Calculated properties

Formula & Space group & Case & Theory & Remark & Result \\
\hline
CaPbAl$_2$O$_5$ & Cm, #8 & - & PBEsol+D3 & - & hole eff. mass (directional harmonic avg.) 1.472 mₑ \\
Al$_2$B$_4$As$_3$PSb$_2$ & Cm, #8 & +3% uniaxial strain along [010], other dimensions held & r2SCAN & - & hole eff. mass (directional harmonic avg.) 0.250 mₑ; strain energy 9.576 meV atom⁻¹; applied uniaxial stress (σ > 0 for tension) 5.525 GPa \\
MgSnS$_2$ & P4/nmm, #129 & - & r2SCAN & - & hole eff. mass (directional harmonic avg.) 0.574 mₑ; median of the energy distribution of optical transitions 4.013 eV \\
KNaNpCl$_6$ & Cm, #8 & - & r2SCAN & doubtful & hole eff. mass (directional harmonic avg.) 8.655 mₑ \\